Compound  Case  Functional  Remark  Ea,app (from the gas-phase reactant) [eV]
the reaction Ru(CH2CHCHCH2)(PhEt)* → Ru(PhEt)* + CH2CHCHCH2* on Ru(10-11)  PhEt: ethylbenzene  RPBE//rev-vdW-DF2  -  -1.84
reaction MoCp2Cl2* → MoCp2Cl* + Cl* on Mo(110) precovered with 11.4 H per nm²  A = 1.75 nm²  RPBE//rev-vdW-DF2  any barrier to entering the layer is left out; the top lies below the separated reactants or products  -0.69
reaction Ir(MeCp)(cod)* → Ir(cyclo[CCH2CH2CHCHCH2CH2CH])(MeCp)* + H* on Ir(111) precovered with 3.7 N per nm²  1.61 nm² cell, cod: 1,5-cyclooctadiene  rev-vdW-DF2  this method missed its lab check on clean surfaces' barriers; any barrier to entering the layer is left out  -0.68
loss of one H atom from adsorbed RhH(CO)4 to the Rh(111) surface, leaving Rh(CO)4* and H*, at an oxygen precoverage of 7.9 atoms per nm²  A = 1.01 nm²  RPBE//rev-vdW-DF2  the layer rearranges into a higher form than its reference, and a lower one may exist; the search may have missed a lower arrangement of the layer; the saddle is mainly another motion than the bond's breaking  0.55